DFT results

cubic trimolybdenum silicide (No. 223), suspended (100)-oriented film, 0.67 nm in thickness,, transport at 300 K along the in-plane <100> axis of higher resistivity, slab of 5 atomic layers ending in Mo/Si planes on both sides; RPBE on rescaled r²SCAN geometries (remark: not checked against measurements); ballistic conductance per width (Fermi level shifted by -0.2 eV) 6.47 G₀/nm; ballistic conductance per width (Fermi level shifted by -0.1 eV) 6.87 G₀/nm; ballistic conductance per width (Fermi level shifted by +0.1 eV) 7.19 G₀/nm; ballistic conductance per width (Fermi level shifted by +0.2 eV) 7.74 G₀/nm
amorphous multicomponent oxide with In, Ga and Zn cations in a mole ratio of 4:2:3, O atom (bonded to 2 In and 2 Ga; 3.22 Å from the defect) at an O vacancy (charge 0; the missing O was bonded to 2 In and 1 Ga; nearest metals Ga at 1.4 Å, In at 1.8 Å, In at 2.3 Å, Zn at 2.7 Å and Zn at 3.4 Å); DFT-r2SCAN (remark: not checked against measurements; a learned potential made the glass; with the core hole its sign may differ); initial-state O 1s binding-energy shift (relative to its element's mean in the defect-free film) 0.34 eV; initial-state O 1s binding-energy shift (relative to the same atom without the defect) -0.26 eV
an isolated pair of neutral Na and Rb atoms, lowest electronic state found; scalar-relativistic r²SCAN; highest occupied orbital energy (0.5 Å apart) -3.32 eV; highest occupied orbital energy (0.6 Å apart) -2.15 eV; highest occupied orbital energy (0.7 Å apart) -2.73 eV; highest occupied orbital energy (0.8 Å apart) -2.08 eV; highest occupied orbital energy (0.9 Å apart) -3.26 eV; highest occupied orbital energy (1 Å apart) -3.32 eV
α-cristobalite SiO$_2$(101) terminated by 4.9 non-geminal single silanol groups per nm², reaction O-AlMe(OiPr)* → O-AlHMe* + Me2C=O (β-hydride elimination; following O-H* + AlMe2(OiPr) → O-AlMe(OiPr)* + CH4; the grafted Al is bonded to one O and one OH of the surface), 1.63 nm² slab cell; r²SCAN+rVV10; length of the new Al-H bond in the product 1.61 Å
gas-phase electron-impact dissociative ionization PO + e⁻ → O⁺ + P + 2e⁻; B2GP-PLYP-D3(BJ)//ωB97X-D3(BJ) (remark: not checked against measurements); thermochemical threshold energy at 0 K 19.69 eV
Σ11 (554)/(-1-18)[1-10] asymmetric tilt grain boundary in bcc Mo; RPBE (remark: not checked against measurements); work of separation 3.90 J/m²
isolated system of one neutral yttrium atom and one neutral barium atom, lowest state found, E(AB) − E(A) − E(B); scalar-relativistic CCSD(T) (remark: not checked against measurements; less sure, as one determinant describes the pair poorly); interaction energy (2.2 Å apart) 3.636 eV; interaction energy (2.4 Å apart) 1.785 eV
gaseous GaCl2(NEtMe)⁺, doublet, cation of: dichloro(ethylmethylamido)gallium; ωB97X-D3(BJ); zero-point energy 3.074 eV
gas-phase reaction W(NMe2)5 → WH(NMe2)4 + MeN=CH2; ωB97M(2)//PBE0-D3(BJ) (remark: not checked against measurements); reaction enthalpy at 298 K 136.1 kJ/mol
Hf$_{0.5}$Zr$_{0.5}$O$_2$ in the orthorhombic Pbcn structure with 6.25% Lu on the cation sublattice and 1.56% charge-compensating vacancies on the O sublattice, fully relaxed, single Hf$_{15}$Zr$_{15}$Lu$_2$O$_{63}$ SQS; HSE06 on r²SCAN+rVV10 geometries (remark: not checked against measurements); calculated band gap (counting any defect levels) 5.1 eV
H–Si(110) (every top-layer Si singly H-terminated), reaction Si-H* + AsH3 → Si-AsH2* + H2, in-plane cell area 1.25 nm², pressure of the gas 10 Pa; transition-state theory on rev-vdW-DF2//r²SCAN+rVV10 (remark: this method missed its lab check on sticking probabilities); log10 of the net rate per site in s⁻¹, ignoring competing reactions (150 °C) -19.3; log10 of the net rate per site in s⁻¹, ignoring competing reactions (250 °C) -15.3; log10 of the net rate per site in s⁻¹, ignoring competing reactions (350 °C) -12.5; log10 of the net rate per site in s⁻¹, ignoring competing reactions (450 °C) -10.5
w-GaN with 4.17% P on the anion sublattice, relaxed lattice, Ga$_{48}$P$_2$N$_{46}$ simulation cell; r²SCAN+rVV10; density 6.042 g/cm³; effective polar phonon frequency (perpendicular to c) 546 cm-1; effective polar phonon frequency (along c) 521 cm-1
aqueous [WOF$_5$]⁻ ion, octahedral, S = 0; ωB97M-V/SMD//B3LYP-D4 with no outer waters; intrinsic atomic orbital charge on W 2.35 e; mean intrinsic atomic orbital charge per F ligand -0.55 e; intrinsic atomic orbital charge on the oxo ligand -0.62 e
low-density a-InGaZnO$_4$ (ρ = 5.24 g/cm³), Zn atom (bonded to 4 O; 3.93 Å from the defect) at interstitial H (charge -1; as H on metal; nearest metals In at 1.7 Å, Ga at 3.1 Å, Ga at 3.5 Å, Zn at 3.7 Å and Ga at 3.7 Å); LAK on r²SCAN geometries (remark: such values missed their lab check; a learned potential made the glass; usually not the lowest form at this charge); quadrupole coupling C_Q of ⁶⁷Zn 28.1 MHz
gaseous NbFCl⁺, triplet, cation of: chlorofluoroniobium; ωB97X-D3(BJ); harmonic wavenumber (mode 1 of 3 in ascending order) 94 cm-1; harmonic wavenumber (mode 2 of 3 in ascending order) 483 cm-1; harmonic wavenumber (mode 3 of 3 in ascending order) 767 cm-1
unsupported (011) nanosheet comprising 8 cationic layers of orthorhombic Pca21-Hf$_{0.5}$Zr$_{0.5}$O$_2$, polar axis c, Hf and Zr in alternate planes, at -1.5% biaxial strain, with 1 × (OH⁻ added on the positive face and H⁺ added on the negative face) per 36 Å² cell; r²SCAN+rVV10 (remark: the same calculation in HSE06 missed its lab check; sensitive to the arrangement of H; the k-mesh can miss a band edge); ionisation energy (from the bulk band edge, polarization's positive face) 7.24 eV; ionisation energy (from the bulk band edge, polarization's negative face) 6.31 eV
amorphous-phase Ga$_2$O$_3$, O atom (bonded to 4 Ga; 2.85 Å from the defect) at an O vacancy (charge 0; the missing O was bonded to 3 Ga; nearest metals Ga at 1.5 Å, Ga at 1.7 Å, Ga at 2.0 Å, Ga at 2.8 Å and Ga at 3.1 Å); LAK on r²SCAN geometries (remark: such values missed their lab check; a learned potential made the glass); quadrupole coupling C_Q of ¹⁷O 2.93 MHz
wurtzite ZnO (P63mc), N migration by the interstitial mechanism, path: the lowest for long-range travel, charge +1; DFT-HSE06 (remark: a rival form or path lies close; the supercell may bias an open shell's anisotropy; not checked against measurements); slope of the migration barrier with tensile biaxial strain in the (001) plane 56 meV/%; slope of the migration barrier with tensile strain under uniaxial stress along [100] (minimum over orientations) 1 meV/%; slope of the migration barrier with tensile strain under uniaxial stress along [100] (maximum over orientations) 45 meV/%
wet-etch step in which HCl in water breaks the Zr-O bond of the ZrO$_2$ cluster model Zr(OH)$_2$F-OZr(OH)$_3$, pathway with the new ligand coordinating to the metal first, 3 additional explicit waters, preformed etchant complex at 1 mol/L; ωB97M-V/SMD//B3LYP-D4 (remark: this method missed its lab check; includes the metal's uptake of water; the metal may hold too few waters; forms with a further bridge, which can be much lower, were left out); Gibbs energy of the reactant complex relative to the separated reactants (25 °C) -99.8 kJ/mol; Gibbs energy of the first transition state relative to the separated reactants (Zr-Cl forms, 25 °C) -85.7 kJ/mol; Gibbs energy of the intermediate relative to the separated reactants (with the bond whole and a new group other than water on the metal, 25 °C) -128.0 kJ/mol; Gibbs energy of the second transition state relative to the separated reactants (Zr-O breaks, 25 °C) -74.1 kJ/mol; Gibbs energy of the product complex relative to the separated reactants (25 °C) -90.3 kJ/mol
monoclinic hafnium oxide (No. 14), hafnium interstitial (Hf$_{\mathrm{i}}$), ground-state configuration in each charge state; DFT-r2SCAN (remark: a doubtful state; not checked against measurements); transition level above valence band (+4/+3) 2.48 eV; pressure coefficient of the transition level's height above the valence band (+4/+3) -10 meV/GPa; pressure coefficient of the transition level's depth below the conduction band (+4/+3) 16 meV/GPa
gaseous MoEt, name: ethylmolybdenum; ωB97M-V//ωB97X-D3(BJ) (remark: not checked against measurements); vertical ionization energy 6.97 eV; adiabatic ionization energy (the cation is rearranged) 6.50 eV; vertical electron affinity 0.55 eV; adiabatic electron affinity 0.58 eV; anion vertical detachment energy 0.57 eV
bare monoclinic-phase ZrO$_2$ (-111) substrate, C atom (bonded to 3 H and N; one of 4 alike) of intact adsorbed Hf(NEtMe)4, coverage 0.75 × 10¹⁴ cm⁻²; PBEsol ΔSCF on r²SCAN+rVV10 geometries (remark: not checked against measurements); core-level C 1s binding-energy shift (relative to C bonded to 3 H and N in gaseous Hf(NEtMe)4) -0.79 eV
gaseous Cu(hfac)(vtms), name: (hexafluoroacetylacetonato)(vinyltrimethylsilane)copper; binary-encounter-Bethe (BEB) theory on Hartree-Fock orbitals with an ωB97M-V threshold (remark: not checked against measurements; its ionization threshold is unsure; Hartree-Fock's electronic state may differ from DFT's); peak total electron-impact ionization cross section 32.1 Å²; electron energy at the peak of the ionization cross section 100 eV
wurtzite GaN alloyed with In at 8.33% of the cation sites, (0001) film, +2% epitaxial strain, one Ga$_{44}$In$_4$N$_{48}$ SQS supercell; DFT (LDA) (remark: not checked against measurements); longitudinal sound speed along c at open circuit 7.60 km/s